Simulation summary

1. AcCsS₄Ti [P2₁/m]: r2SCAN+rVV10 effective mass of holes in the b direction 0.64 m0, hole effective mass at 9° from the a axis 3.3 m0, mh at 9° to the (001) plane normal 13 m0
2. K₂S₂SeSi [C2/m]: r2SCAN+rVV10 effective mass of holes in the b direction 1.3 m0, mh at 8° to the (001) plane normal 1.3 m0, hole effective mass at 8° from the a axis 3.2 m0